r²SCAN+rVV10 predicts that Rb5SrNbP4 [Cc] has an electron mass (at 2° from c) of 1.8 m_e, an electron mass (along b) of 4.2 m_e and an electron mass (at 2° from the normal to the bc plane) of 10 m_e.
r²SCAN+rVV10 gives C11H11F3O4 [C2] an electron density of states mass of 5.1 m_e, an effective density of conduction states at 300 K of 2.9e+20 per cm³, a distance to the next conduction band of 0.10 eV, a hole mass of 8.1 m_e, a hole density of states mass of 12 m_e and an effective density of valence states at 300 K of 1.1e+21 per cm³.
r²SCAN+U gives SrFeCmHfO6 [F-43m] a distance to the next valence band of its spin of 0.00 eV.
r²SCAN gives HfMnSi [I4/mmm] a magnetic moment of 0.0 μB/atom.